crystal	space group	system	theory	remark	result
Ti$_5$Al$_2$C$_3$ MAX phase	-	-	HSE12	-	density of states within about 0.2 eV of the Fermi level 0.209 states/eV per atom
Co$_3$AuSn$_2$	No. 164	ferromagnetic order	GGA-PBEsol	-	density of states within about 0.4 eV of the Fermi level 0.855 states/eV per atom; spin polarisation near the Fermi level -25.28 %; largest spin moment on one atom 0.783 μB
Tl$_3$ClBr$_2$	No. 164	-	SCAN+rVV10	-	volume 34.6 Å³/atom
Lu2Pt3Pd3	Pmmm	-	r²SCAN	doubtful: two programs disagree under PBEsol	refractive index at 193 nm 1.253
FeVP$_2$O$_8$F$_2$	No. 2	-	GGA-PBEsol	-	volume 11.8 Å³/atom
FePtCu$_2$	No. 119	-	DFT-LDA	-	volume 12.0 Å³/atom
BaPdAuGa	No. 160	-	r²SCAN	-	density of states within about 0.2 eV of the Fermi level 0.512 states/eV per atom; mean Fermi velocity 6.151 10⁵ m/s; shear modulus (Hill average) 21.10 GPa; Young's modulus (Hill average) 56.67 GPa; elastic constant C11 103.5 GPa; elastic constant C12 55.17 GPa
Pd$_9$AuSn$_2$	No. 123	-	HSE	-	lowest optical phonon at the zone centre (negative if imaginary) 60.42 cm⁻¹
Ti4Co3IrAs4	P-43m	-	evGW0@r²SCAN	-	calculated band gap 1.43 eV
MgVIr$_4$Ga$_2$	No. 123	-	r²SCAN+SOC	-	density of states within about 0.2 eV of the Fermi level 0.434 states/eV per atom; largest spin moment on one atom 1.076 μB; largest orbital moment on one atom, in size 0.015 μB
Mn$_2$C	No. 140	-	r²SCAN	-	density of states within about 0.2 eV of the Fermi level 0.561 states/eV per atom; spin polarisation near the Fermi level 16.81 %; largest spin moment on one atom 2.734 μB
Ba$_2$CaS$_3$	No. 164	-	r²SCAN	-	bulk modulus 49 GPa
MgGeN$_2$	No. 8	-	TPSS	doubtful	hole mass (harmonic mean over directions) 1.344 m_e
MnNi$_5$In$_4$	No. 123	-	PET-OMat-S (machine-learned potential)	-	bulk modulus 117 GPa
GeCO$_4$	No. 82	-	RPA@r²SCAN	-	energy of formation -1.40 eV/atom
CaMn2O5	Pmmn	on the lattice of CaV2O5	HSE	-	net moment 0.75 μB/atom